DFT results

According to r2SCAN, the AlSb (001)/Pd2B interface has an interface energy of 0.12 J/m^2.

At the r2SCAN+rVV10 level, a film of Nb3Sn (110) on Au2O3 (010) (remark: this method failed a lab check: work of separation) shows an interface separation energy of 5.82 J/m^2.

At the r2SCAN+rVV10 with HSE06 band edges level, the PdBi2/ML MoSSe (Se side down) contact (remark: this method failed a lab check: a barrier's change between two contacts, against spectra) shows a barrier height Φ_Bn of 0.494 eV and a barrier height Φ_Bp of 1.454 eV.

According to r2SCAN with HSE06 band edges, the c-BN (110)/TiSi interface (remark: this method failed its lab check) has a barrier height Φ_Bn of 3.31 eV and a barrier height Φ_Bp of 2.47 eV.

According to r2SCAN+rVV10 with HSE06 band edges, the CdTe (110)/MoO3 (100) interface has a valence-band offset (CdTe minus MoO3) of 3.00 eV and a conduction-band offset (CdTe minus MoO3) of 1.09 eV.

At the r2SCAN+rVV10 level, a film of TiGe2 (111) on CaMgC2O6 (21-34) shows a shortest nearest-neighbor distance across the interface of 2.09 Å and an interface dipole of 0.47 eV.

According to HSE06, Ga_Ge substitutional impurity at the NiGe(001)∥Ge(001) interface (2D concentration of 1.03×10¹⁴ atoms per cm²) (remark: the contact is strongly strained; an idealized interface; the same calculation in r2SCAN failed its lab check) has a segregation energy from bulk Ge of -0.77 eV, an interface segregation energy with respect to a bulk-like site in NiGe of -0.29 eV and a partitioning energy (bulk NiGe minus bulk Ge) of -0.48 eV.

According to r2SCAN+rVV10 with HSE06 band edges, a film of LaPd3 (111) on hexagonal BN (0001) (remark: this method failed a lab check: a barrier's change between two metals on one substrate) has a barrier height Φ_Bn of 1.61 eV and a barrier height Φ_Bp of 3.91 eV.

According to r2SCAN+rVV10 with HSE06 band edges, the BaSiO3 (001)/BAs (110) interface has a valence-band offset (BaSiO3 minus BAs) of -3.21 eV and a conduction-band offset (BaSiO3 minus BAs) of 1.50 eV.

At the r2SCAN level, the 6H-SiC (000-1)/AuSn interface shows an interface energy of 1.56 J/m^2.

According to r2SCAN+rVV10, a film of HgIn (11-20) on SrSe (100) (remark: this method failed a lab check: work of separation) has an interface separation energy of 0.59 J/m^2.

According to r2SCAN+rVV10 with HSE06 band edges, the In (001)/ML WSi2N4 contact (remark: this method failed a lab check: a barrier's change between two contacts, against spectra) has a barrier height Φ_Bn of 0.889 eV and a barrier height Φ_Bp of 1.806 eV.

According to r2SCAN+rVV10, a film of ZrC (100) on LaP (100) has a shortest nearest-neighbor distance across the interface of 2.79 Å and an interface dipole of 0.49 eV.

According to r2SCAN+rVV10, a film of NbAs (103) on ThSe2 (001) (remark: this method failed a lab check: work of separation) has an interface separation energy of 1.08 J/m^2.

At the r2SCAN+rVV10 level, a film of K2Se (111) on BeO (0001)A shows an interface separation energy of 0.85 J/m^2, a shortest nearest-neighbor distance across the interface of 2.65 Å and an interface dipole of -1.14 eV.

At the HSE06 level, P-4m2 AlInAs2(112) [zincblende (110)] on I-42d ZnSnAs2(110), fit 2 (remark: not checked against measurements) shows a valence-band offset (AlInAs2 minus ZnSnAs2) of -0.25 eV and a conduction-band offset (AlInAs2 minus ZnSnAs2) of 0.51 eV.